Ag₃Al₅ (space group P2/m, no. 10), point defect Alᵢ×, cell size N_atoms = 32 by r2SCAN+SOC → near-Fermi-level density of states (DOS, window half-width ≈ 0.4 eV) 0.275 states/eV per atom
CuGaSiO4 (space group I212121), neutral F interstitial, 28-atom cell by RS-DDH → calculated HOMO-LUMO gap 1.283 eV, total magnetic moment per cell 1 μB, maximum atom-resolved spin moment 0.427 μB
SnPt2S2Se4 (space group C2/m), sheet, 1 layer by HSE06+D3 → calculated Eg 2.26 eV
Sb₂SnTe₄ (space group R-3m, no. 166), point defect Ga_Sn, with 14.3% gallium by rVV10 → calculated HOMO-LUMO gap 0.000 eV
K₂MgS₂Se₂Zr (space group P2/m, no. 10) by WC (remark: doubtful: it includes the strain energy of another functional's geometry) → E_mix (ref. K₂MgZrS₄ and K₂MgZrSe₄, both P2/m) 3.979 meV/atom
MgO₄V₂ (space group I4₁/amd, no. 141), point defect Zn_V, 1 in every 8 substituted by v2-sregTM → near-Fermi-level density of states (DOS, window half-width ≈ 0.4 eV) 0.435 states/eV per atom, spin polarisation near the Fermi level 7.52 %, total magnetic moment per cell 1.301 μB, maximum atom-resolved spin moment 1.691 μB
Ba₃CaFe₂O₉ (space group P-3m1, no. 164), point defect Vac_Fe×, cell size N_atoms = 30 by PBEsol → total magnetic moment per cell 2 μB, maximum atom-resolved spin moment 2.131 μB
Cu₂O (cuprous oxide) (space group Cmcm, no. 63), (110) face, 13.1-Å-thick slab by HSE12s → calculated Eg 1.99 eV; vs expt.: bulk Cu2O (Pn-3m): band gap = 2.17 eV (0 K, direct)
CaCu₂F₈Sr (space group I-4, no. 82), point defect Cuᵢ×, cell size N_atoms = 24 by r2SCAN → total magnetic moment per cell 3 μB, maximum atom-resolved spin moment 0.688 μB
TaV₂W₃ (space group P4/mmm, no. 123) by PBEsol → enthalpy of formation -0.06 eV/atom
GePd₃ (space group I4/mcm, no. 140), point defect Ag_Pd (13-fold site), 1 in every 24 substituted by PBEsol → near-Fermi-level density of states (DOS, window half-width ≈ 0.4 eV) 0.289 states/eV per atom
SrRhZn, (100) film, about 9 Å thick (on the ordered crystal's own axes) by HSE06 → calculated Eg 0.00 eV
HfScZr₆ (space group Amm2, no. 38), point defect Vac_Sc×, 32 atoms per supercell, pure elements as reference by MACE-MPA-0 (machine-learned potential) → ΔEf 2.45 eV
H₂O₆P₂Zr (space group P-3, no. 147), ultrathin sheet, 1 monolayer by LDA → electron affinity (EA) 2.35 eV
Nb2MoRu4Ag (space group P4/mmm) by HSE06 → near-Fermi-level density of states (DOS, window half-width ≈ 0.4 eV) 0.539 states/eV per atom
Nb₄O₅ (space group P4₂/nmc, no. 137), point defect N_O (site 1 of 2), 1 in every 20 substituted by HSE12 → near-Fermi-level density of states (DOS, window half-width ≈ 0.4 eV) 0.169 states/eV per atom
GeLa₂Ru₂Si (space group P4mm, no. 99), point defect Al_Si, 1 in every 4 substituted by PBEsol → near-Fermi-level density of states (DOS, window half-width ≈ 0.4 eV) 0.721 states/eV per atom
HfSi2 (space group C2/c), Nb substituting for Si (next to 4 Hf and 4 Si), 1 in 20 by PBEsol → near-Fermi-level density of states (DOS, window half-width ≈ 0.4 eV) 0.347 states/eV per atom
BiGaSb₂Se₆ (space group Cm, no. 8), ultrathin sheet, layer count 3 by HSE06 → calculated min. direct gap 1.118 eV
Y3PtIn3Sn2 (space group P-62m), (10-10) surface, 6.5 Å film by optPBE-vdW → near-Fermi-level density of states (DOS, window half-width ≈ 0.2 eV) 0.497 states/eV per atom
CuPZr₄ (space group P4/mcc, no. 124), point defect C_P, 1 in every 4 substituted by HSE06 → near-Fermi-level density of states (DOS, window half-width ≈ 0.4 eV) 0.710 states/eV per atom
Co₂SrZn₃ (space group P6/mmm, no. 191), point defect Vac_Sr×, cell size N_atoms = 36 by r2SCAN (remark: doubtful) → total magnetic moment per cell 0.015 μB
La4SnSb2 (space group I-42d), Ge substituting for Sn, 1 in 4 by LDA (remark: doubtful: it includes the strain energy of another functional's geometry) → substitution energy 0.01 eV
AsGa₃In₄P₆ (space group Cm, no. 8), point defect Ga_In× (site 4 of 4), cell size N_atoms = 42 by PBEsol → average outward displacement of the defect's nearest neighbors -0.142 Å, greatest distance moved by any host atom 0.169 Å